Compound	Space group	Case	experimental value	Method	Remark	Result
Ag4Zr	#71	(001)-oriented surface, 14.5 Å thick film	-	r²SCAN	-	work function 3.42 eV
MoTa7	#139	-	-	r²SCAN+rVV10	-	volume 17.5 Å³/atom
ordered Cs0.2Rb0.8I	#166	(11-20)-oriented surface, 7.8 Å thick film	-	HSE	-	ionization potential 5.72 eV
low cristobalite (silica)	-	(001)-oriented surface, 5.3 Å thick film	SiO2 (amorphous): mean surface energy = 0.259 J/m² (296 K, heat of solution)	optB88-vdW	doubtful: it includes the strain energy of another functional's geometry	surface energy 1.97 J/m2
H2MnOCl2	#62	-	-	PBEsol+DMFT	-	largest lasting moment of a d shell in the paramagnet 4.872 μB; largest instantaneous moment of a d shell 4.885 μB
Al2VTi	#123	(110)-oriented surface, 7.7 Å thick film	-	r²SCAN	-	work function 4.16 eV
AuPd2Ba	#166	(10-10)-oriented surface, 6.7 Å thick film	-	GGA-PBEsol	-	theoretical band gap 0.00 eV
lithium orthoniobate	#217	substitutional Sc impurity at the Nb site, 1 out of 4	-	GGA-PBEsol	-	theoretical widest gap near the Fermi level 3.687 eV; theoretical gap between filled and empty levels 0.000 eV
WMoS2Te2	Pm	neutral W vacancy (site 1 of 2), 24-atom cell, from the pure elements	-	rVV10	-	formation energy 2.77 eV
Ga2CaGe	#123	-	-	r²SCAN	-	density of states within about 0.4 eV of the Fermi level 0.395 states/eV per atom
GaCo3Y4	#25	-	-	r²SCAN	-	magnetic moment 0.23 μB/atom
GaSrBa2	#123	(110)-oriented surface, 5.8 Å thick film	-	HSE	-	theoretical band gap 0.00 eV